First-principles data

Calculations on a free-standing (100) nanosheet of β-Ga2O3 (C2/m) containing 6 layers of cations (planes indexed in a 12.2 × 3.0 × 5.8 Å lattice, (2×1) surface mesh, loading of 5 H2O/35 Å² on each face) with LDA on r²SCAN+rVV10 geometries (remark: the same calculation in r2SCAN+rVV10 missed its lab check) yield a surface energy (mean of both faces, relative to the crystal and free H2O at 0 K) of -1.7 J/m2 and an energy change from the bare film (per H2O taken up, negative if favorable) of -1.081 eV.

With r²SCAN+rVV10, we obtain for a free-standing (0001) film of 4 cation layers cut from hexagonal (P-3m1) La2O3 (indexed on a 3.9 × 3.9 × 6.1 Å cell, 2×2 cell, with 3 × (O replaced by NH) on each face per 53 Å² cell) (remark: not checked against measurements) a surface energy (mean of both faces, relative to the crystal and free NH3 and H2O at 0 K) of 2.5 J/m2, an energy relative to the bulk hexagonal (P-3m1) phase and free NH3 and H2O at 0 K of 1048.8 meV per cation and an energy change from the bare film (per O replaced by NH, taking up NH3 and giving off H2O, negative if favorable) of 1.715 eV.

Calculations on a free-standing (101) film of 3 cation layers cut from tetragonal (P42/nmc) Hf0.5Zr0.5O2 (indexed on a 3.6 × 3.6 × 5.2 Å cell, Hf and Zr in alternate planes, in-plane lattice relaxed, with areas as cut, bare) with one-shot HSE06 on r²SCAN+rVV10 orbitals and geometries (remark: not checked against measurements) yield a surface energy (mean of both faces) of 0.9 J/m2.

Calculations on the (0 1 -1 11)-oriented surface of hexagonal Ti [P63/mmc] (vicinal to (0001), no surface reconstruction) with PBEsol (remark: not checked against measurements) yield a surface energy of 2.2 J/m2.

Calculations on a freestanding (100)-oriented HfO2 thin film 6 cation layers thick, cut from the ferroelectric orthorhombic Pca2_1 phase (bulk P along [001], NH3 surface density of 2 per 25 Å² on each of the two faces) with LDA on r²SCAN+rVV10 geometries (remark: not checked against measurements; it may have no barrier to the lower form; only metastable) yield a surface energy (mean of both faces, relative to the crystal and free NH3 at 0 K) of 0.3 J/m2 and an energy relative to the bulk monoclinic (P21/c) phase and free NH3 at 0 K of 119.2 meV per cation.

Calculations on a free-standing (112) film of 8 cation layers cut from tetragonal (P42/nmc) ZrO2 (indexed on a 3.6 × 3.6 × 5.2 Å cell, with 2 × (O replaced by 2 F) on each face per 37 Å² cell) with r²SCAN on r²SCAN+rVV10 geometries (remark: not checked against measurements; it may have no barrier to the lower form; only metastable) yield a surface energy (mean of both faces, relative to the crystal and free HF and H2O at 0 K) of -0.7 J/m2, an energy relative to the bulk monoclinic (P21/c) phase and free HF and H2O at 0 K of -109.6 meV per cation and a magnitude of the difference between its faces' vacuum levels of 0.00 eV.

Calculations on a free-standing (001) film of 10 cation layers cut from rutile (P42/mnm) TiO2 (2×2 cell, with 8 HF taken up on each face per 84 Å² cell) with r²SCAN+rVV10 (remark: not checked against measurements) yield a surface energy (mean of both faces, relative to the crystal and free HF at 0 K) of -1.0 J/m2 and an energy change from the bare film (per HF taken up, negative if favorable) of -1.779 eV.